## Pd5Co2Sn (No. 139)
HSE06 results
computed energy gap: 0.00 eV